DFT results

DFT (r2SCAN) gives sodium impurity atoms dissolved in cubic ZrN (#225) (chemical-potential range limited by precipitation of the pure elements or by vacancies forming spontaneously, without other compounds as competing phases) (remark: this method missed its lab check) an equilibrium activation energy of diffusion by Zr vacancies, from its most stable site (Zr-rich) of 6.07 eV and an equilibrium activation energy of diffusion by Zr vacancies, from its most stable site (N-rich) of 3.86 eV.

DFT (r2SCAN) gives cobalt impurity atoms dissolved in hexagonal ZrB₂ (#191) (chemical-potential range limited by precipitation of the pure elements or by vacancies forming spontaneously, without other compounds as competing phases) (remark: this method missed its lab check; may not be converged with the cell's size; this route is in doubt) an equilibrium activation energy of diffusion by Zr vacancies, from its most stable site (Zr-rich) of 12.77 eV and an equilibrium activation energy of diffusion by Zr vacancies, from its most stable site (B-rich) of 6.36 eV.